r²SCAN predicts that AlAuTe2(11-20) surface (P3m1) (t_film = 4.4 Å) has an ionization potential of 5.7 eV.
HSE predicts that a (10-10)-oriented film of AlAs (slab thickness of about 14 Å) has an ionization potential of 5.8 eV.
PBE+D3(BJ) predicts that a 2D sheet of Pt3S2Se4 (C2/m) (1 layer thick) has an ionization potential of 5.9 eV.
GGA-PBE gives the (010) surface of Si2GeN4 (P21/m) (7.5 Å film) an ionization potential of 5.8 eV.
WC gives a 2D sheet of Pt3TeSSe4 (remark: doubtful) an ionization potential of 5.7 eV.
r²SCAN predicts that ordered ZnS0.5Se0.5(11-20) surface (P3m1) (t_film = 5.9 Å) has an ionization potential of 6.3 eV.
GGA-PBE predicts that CuPt-ordered Ga0.5Al0.5As(11-20) surface (R3m) (t_film = 16.1 Å) has an ionization potential of 5.1 eV.
GGA-PBE gives a (010) film of YScInN3 (about 7 Å thick (on the ordered crystal's own axes)) an ionization potential of 3.9 eV.
HSE06@PBE predicts that hexagonal Y2O3(11-20) surface (P-3m1) (t_film = 7.3 Å) has an ionization potential of 5.6 eV.
GGA-PBEsol gives a (010)-oriented film of KO3Cl (thickness of about 11 Å, with substitution of the outermost O by Se) an ionization potential of 5.9 eV.
GGA-PBEsol gives the (10-10) surface of SnPb2SeTe2 (P-3m1) (11.5 Å film) an ionization potential of 4.4 eV.
r2SCAN+rVV10 predicts that a 2D sheet of Sb4SeSTe4 (Pm) (number of layers: 2) (remark: doubtful) has an ionization potential of 5.0 eV.
GGA-PBE gives the (111) surface of diamond cubic Si (Fd-3m) (9.5 Å film, hydrogen-capped) an ionization potential of 4.8 eV.
LDA predicts that a 2D sheet of ordered InSe0.5S0.5 (P-3m1) (number of layers: 2) has an ionization potential of 6.1 eV.
LDA predicts that a 2D sheet of rhombohedral BN (number of layers: 3) (remark: doubtful) has an ionization potential of 5.8 eV.
rSCAN gives the (110) surface of AlSb (F-43m) (15.4 Å film) an ionization potential of 5.1 eV. In the lab, it shows an ionisation energy of 5.15 eV (single crystal, (110) face, photoelectric threshold).
GGA-PBEsol gives TiHfSr2O6(1 0 0) surface (I4/m) (t_film = 5.6 Å) an ionization potential of 5.4 eV.
GGA-PBEsol predicts that Ga2InScO6(10-10) surface (P-3m1) (t_film = 8.6 Å) has an ionization potential of 6.4 eV.
GGA-PBEsol gives GaBP2(11-20) surface (P3m1) (t_film = 7.0 Å) an ionization potential of 5.2 eV.
GGA-PBE gives the (100) surface of SnSiO4 (P-421m) (4.5 Å film) an ionization potential of 7.8 eV.
HSE06@PBE predicts that SiO2(1 0 0) surface (I4_1/amd) (t_film = 7.0 Å) has an ionization potential of 8.5 eV. As measured, SiO2 (amorphous) has an ionisation energy of 9.4 eV.
r2SCAN+rVV10 predicts that a 2D sheet of BiSbS3 (R3m) (1 layer thick) (remark: doubtful) has an ionization potential of 6.2 eV.
LDA predicts that the (001) surface of GeSiO4 (P21) (14.0 Å film) has an ionization potential of 8.2 eV.
GGA-PBEsol gives a (101)-oriented film of MgLiN (thickness of about 12 Å, with substitution of the outermost Li by Ag) an ionization potential of 3.2 eV.